Simulation summary

tetragonal Hf2 Nb1 Ni1 [P4/mmm] by r2SCAN => electrons per atom (filled shells, Hf 5d) 3.1, band centre from the Fermi level (filled shells, Hf 5d) -2.24 eV, electrons per atom (filled shells, Nb 4d) 4.3, band centre from the Fermi level (filled shells, Nb 4d) -1.82 eV, electrons per atom (filled shells, Ni 3d) 8.8, band centre from the Fermi level (filled shells, Ni 3d) -2.37 eV